First-principles data

Formula; Space group; Method; Shortest Pt–In distance [Å]; Shortest Rh–In distance [Å]; Shortest La–Rh distance [Å]
In3La3PtRh2; P-62m; r2SCAN; 2.82; 2.93; 3.11